Calculated properties

Crystal  Space group  Functional  Plasma energy [eV]  Root-mean-square Fermi velocity [×10⁵ m/s]  Product of resistivity and mean free path [×10⁻¹⁶ Ω m²]  ω_p,min [eV]  Highest plasma frequency ω_p in any direction [eV]  Product of bulk resistivity and mean free path (ρ_0λ) along the optimal axis [×10⁻¹⁶ Ω m²]
Al2MgPdSc4  No. 166  r²SCAN  2.60  3.48  26.5  2.54  2.70  25.0
AgAu5Pd2  No. 55  r²SCAN  6.29  9.21  12.1  6.23  6.31  11.8
La2PdPtSi4  Amm2  r²SCAN  4.37  6.51  17.6  3.25  4.91  14.7
Al2GeNi5  No. 139  r²SCAN  4.13  3.94  12.6  3.98  4.21  11.6
Au2Ca3Pt7  No. 166  r²SCAN  3.21  3.47  18.7  2.74  3.43  17.4
Al9BaRu2  No. 191  r²SCAN  3.63  4.99  20.1  3.07  4.56  13.5
F12Rb6Zr  No. 148  r²SCAN  0.15  0.13  300  0.12  0.17  266
Mg3PtAl3Sn2  P-62m  r²SCAN  4.40  9.98  26.5  3.32  5.99  15.0
As4HfNi2Pd2TiZr  No. 6  r²SCAN  0.98  1.98  112  0.76  1.08  92.6
AgMgSn  No. 139  r²SCAN  7.74  11.8  10.6  7.06  8.07  9.75
Co2Hf5PdZr2  No. 127  r²SCAN  2.62  2.28  18.2  1.97  3.58  10.4
AuS6Ti3  No. 148  r²SCAN  2.14  3.18  35.4  1.34  2.44  27.7